clean TiN(100) slab versus an a-Si3N4 slab with mixed termination (4.3 NH2 + 4.3 NH per nm²), initial uptake of (1-ethyl-1,4-cyclohexadiene)(ethylbenzene)ruthenium after the inhibitor trimethoxy(propyl)silane (100 Pa; a full layer wherever it stays), precursor at 10 Pa | transition-state theory on r²SCAN+rVV10 (no better than guessing on published processes) (remark: this method missed its lab check on sticking probabilities; first steps on ideal surfaces, not a film's selectivity; one patch of a glass that a learned potential made; the slab has a lower form; this approach missed its lab check on selectivity) | log10 of the uptake rate on TiN(100) over that on Si3N4 (250 °C) 7.9 | log10 of the uptake rate on TiN(100) over that on Si3N4 (350 °C) 6.2